First-principles data

We ran r²SCAN on cleavage on the (10-10) plane of BN (P63mc) (wurtzite structure, cut between atomic planes 1.47 Å apart, with B and N outermost on both sides) (remark: on a k-mesh that may miss the band edges) and found that its computed Eg with the two halves rigidly pulled apart by 1.05 Å is 3.08 eV, its computed Eg with the two halves rigidly pulled apart by 1.4 Å is 2.84 eV, its computed Eg with the two halves rigidly pulled apart by 1.9 Å is 2.60 eV, its computed Eg with the two halves rigidly pulled apart by 2.6 Å is 2.35 eV and its computed Eg with the two halves rigidly pulled apart by 3.6 Å is 2.28 eV.